At the HISS level, the (110) surface of tetragonal MgW<sub>4</sub>Ir<sub>5</sub> (P4/mmm) (film 7.9 angstroms in thickness) shows a DOS near E<sub>F</sub> (about ±0.2 eV) of 0.577 states/eV per atom.